Simulation summary

Compound & Space group & Method & Electron effective mass [m_e] \\
\hline
Mg2TiGeO6 & R3 & GGA-PBE & 1.37 \\